OH(ads) on a-SiO<sub>2</sub>, Si-CH<sub>3</sub> site density 4.1 /nm², coverage 0.69 per nm², intact by r²SCAN+rVV10 (remark: not checked against measurements; one small patch, and a learned potential made the glass; at best metastable, as a reacted form is lower in r2SCAN+rVV10; a bond of the surface opens) => E<sub>ad</sub> (negative values indicate attraction to the surface) -1.42 eV